Calculated properties

When neutral V_S (site 4 of 4) in ordered Mo0.25W0.75S2 [Imm2] (24 atoms per supercell, pure elements as reference) is calculated with GGA-PBE (remark: doubtful: it includes the strain energy of another functional's geometry), the formation energy is 2.76 eV. We ran PBEsol+D3(BJ) on a neutral P vacancy (site 2 of 3) in Al4P3As [R3m] (32-atom cell, from the pure elements) (remark: doubtful: it includes the strain energy of another functional's geometry) and found that its formation energy is 4.28 eV.